Task: estimate the DFT-r2SCAN result for a neutral Si-site vacancy (site 2 of 2) in monoclinic ordered Ge₀.₂₅Si₀.₇₅O₂ [P2/m] (48 atoms per supercell) (remark: doubtful: the moment doesn't fit the electron count, so bands are partly filled on this k-mesh).
Answer: total spin moment ms of the cell 3.88 Bohr magnetons and largest local magnetic moment (spin contribution) 0.374 Bohr magnetons

Task: estimate the DFT (LDA) result for a neutral H interstitial in orthorhombic boron nitride (BN) [Cmc2₁] (+1.6% biaxial strain in the (11-20) plane, 32-atom supercell).
Answer: total spin moment ms of the cell 1 Bohr magnetons and largest local magnetic moment (spin contribution) 0.294 Bohr magnetons